Sn2HfSiO8 in Cmmm
functional: LDA
volume per atom: 10.8 Å^3/atom

HgZn2CdSSe3 in Cm
functional: PET-OMat-S (machine-learned potential)
volume per atom: 25.8 Å^3/atom

intermetallic AlZr2Ti in P4/mmm
functional: LDA
volume per atom: 18.7 Å^3/atom

TiZrS2Se2 in P-3m1, at a pressure of 6 GPa
functional: HSE06+D3(BJ)
calculated electronic band gap: 0.00 eV

chalcopyrite MgSiAs2 in I-42d, +1.6% biaxial strain in the (100) plane, other dimensions held
functional: r²SCAN
strain energy: 5.232 meV/atom
mean in-plane stress (negative in compression): 2.196 GPa

CaRu2BGe2 in P4/mmm
functional: PET-OMAD-S (machine-learned potential)
Hill-averaged shear modulus GH: 89.26 GPa
Young's modulus (Voigt–Reuss–Hill average): 220.8 GPa
single-crystal elastic constant C11: 350.2 GPa
single-crystal elastic constant C12: 75.52 GPa
single-crystal elastic constant C13: 47.27 GPa
single-crystal elastic constant C33: 244.2 GPa

AlBP2 in Pmn21, +2.25% strain along the [100] axis, no transverse cell relaxation
functional: LDA
calculated electronic band gap: 0.57 eV

GaAl4As5 (gallium aluminum arsenide) in I-4m2
functional: r²SCAN
remark: without LO-TO splitting
maximum zone-center phonon frequency (no LO-TO splitting): 396 cm^-1